Simulation summary

[MS-PBEl] MoPt (P4/nmm): ΔHf = -0.2 eV atom⁻¹
[DFT-PBEsol] NaBeAs (P4/nmm): static dielectric constant = 14
[DFT-PBEsol] SrZrN2 (R-3m), +1.2% biaxial strain in the (0001) plane: E(ε) − E(0) = 4.562 meV/atom, mean in-plane stress σ∥ (positive = tensile) = 4.300 GPa
[PET-OMAD-S (machine-learned potential)] InGa2P2Sb (Imm2), -1.5% uniaxial strain along [010]: lowest zone-centre optic mode frequency (negative when imaginary) = 50.39 cm^-1
[hybrid DFT (HSE06)] Cu2MgS4Si (Pmn21), biaxially strained by +1.5% in the (001) plane: calculated energy band gap = 3.0 eV; vs experiment: unstrained Cu2MgS4Si (orthorhombic, Pmn21): band gap = 3.2 eV
[r2SCAN+D3(BJ)] GaO4Rb2Sc (P2/m): ΔHf = -2.4 eV atom⁻¹
[DFT (LDA)] CaLi2OS (P4/mmm): me* = 0.41 mₑ
[revM06] ZnGeS2 (P3m1), on the lattice of ZnGeSe2: calculated minimum direct band gap = 3.725 eV